Q: What does HSE06 with spin–orbit coupling give for mobile holes (h⁺) in Al$_{4}$C$_{2}$SeS in I$\bar{4}$?
A: The S (600 K, doping 1e+18 cm⁻³) is 712 μV K⁻¹, the S (600 K, doping 1e+19 cm⁻³) is 514 μV K⁻¹, the S (600 K, doping 1e+20 cm⁻³) is 322 μV K⁻¹ and the S (600 K, doping 1e+21 cm⁻³) is 153 μV K⁻¹.

Task: estimate the HSE06 with spin–orbit coupling result for mobile holes (h⁺) in SrY$_{2}$O$_{4}$ (strontium yttrium oxide) in Pnma.
Answer: S (600 K, doping 1e+18 cm⁻³) 745 μV K⁻¹, S (600 K, doping 1e+19 cm⁻³) 546 μV K⁻¹, S (600 K, doping 1e+20 cm⁻³) 350 μV K⁻¹ and S (600 K, doping 1e+21 cm⁻³) 167 μV K⁻¹

Q: What does HSE06 with spin–orbit coupling give for conduction electrons in Ag$_{2}$BeGeS$_{4}$ in I$\bar{4}$?
A: The S (600 K, doping 1e+18 cm⁻³) is -416 μV K⁻¹, the S (600 K, doping 1e+19 cm⁻³) is -229 μV K⁻¹, the S (600 K, doping 1e+20 cm⁻³) is -116 μV K⁻¹ and the S (600 K, doping 1e+21 cm⁻³) is -59 μV K⁻¹.

Q: What does HSE06 with spin–orbit coupling give for conduction electrons in Na$_{3}$As (sodium arsenide) in P6$_{3}$/mmc?
A: The S (600 K, doping 1e+18 cm⁻³) is -289 μV K⁻¹ and the S (600 K, doping 1e+19 cm⁻³) is -123 μV K⁻¹.